Calculated properties

According to HSE06, the Sn_C–B_C pair in diamond (C) (charge 0, spin 1/2, about C3v symmetry, nucleus: C with 3 C at 1.50 to 1.51 Å and 1 Sn at 1.89 Å, 3.16 Å from the atom with the most spin, mean of 3 alike) has a principal ¹³C hyperfine value (smallest in size) of 1.21 MHz, a principal ¹³C hyperfine value (middle in size) of 1.25 MHz, a principal ¹³C hyperfine value (largest in size) of 13.0 MHz and a core-polarization part of the isotropic ¹³C hyperfine coupling of -3.92 MHz.

At the HSE06 level, the V_C–P_Si pair in beta-SiC (3C polytype, charge 0, spin 1/2, about Cs symmetry, nucleus: C with 4 Si at 1.88 to 1.89 Å, 1.89 Å from the atom with the most spin, mean of 2 alike) shows a principal ¹³C hyperfine value (smallest in size) of 5.83 MHz, a principal ¹³C hyperfine value (middle in size) of 5.94 MHz, a principal ¹³C hyperfine value (largest in size) of 15.1 MHz and a core-polarization part of the isotropic ¹³C hyperfine coupling of -2.56 MHz.

According to HSE06, the Zr_Hf–C_O pair in monoclinic HfO2 (charge -1, spin 1/2, on the O site with 4 Hf at a mean 2.20 Å, about C1 symmetry, nucleus: C with 3 Hf at 2.15 to 2.27 Å and 1 Zr at 2.18 Å, part of the defect and with the most spin) (remark: this charge is never the stable one) has a principal ¹³C hyperfine value (smallest in size) of -36.6 MHz, a principal ¹³C hyperfine value (middle in size) of -38.4 MHz, a principal ¹³C hyperfine value (largest in size) of 138 MHz and a core-polarization part of the isotropic ¹³C hyperfine coupling of -68.2 MHz.

At the HSE06 level, the C_O–C_O pair in α-Al2O3 (charge +1, spin 1/2, about C1 symmetry, nucleus: C with 1 C at 1.32 Å and 3 Al at 2.02 to 2.09 Å, part of the defect and with the most spin) shows a principal ¹³C hyperfine value (smallest in size) of -18.2 MHz, a principal ¹³C hyperfine value (middle in size) of -22.2 MHz, a principal ¹³C hyperfine value (largest in size) of 88.3 MHz and a core-polarization part of the isotropic ¹³C hyperfine coupling of -38.1 MHz.

According to HSE06, C on N's site next to a vacancy of B in h-BN in P63/mmc (at the measured lattice, charge -1, spin 1/2, about C1 symmetry, nucleus: C with 2 B at 1.56 to 1.69 Å and 1 N at 1.59 Å, part of the defect and with the most spin) (remark: a lower, rearranged state exists) has a principal ¹³C hyperfine value (smallest in size) of 15.9 MHz, a principal ¹³C hyperfine value (middle in size) of 17.1 MHz, a principal ¹³C hyperfine value (largest in size) of 190 MHz and a core-polarization part of the isotropic ¹³C hyperfine coupling of -66.4 MHz.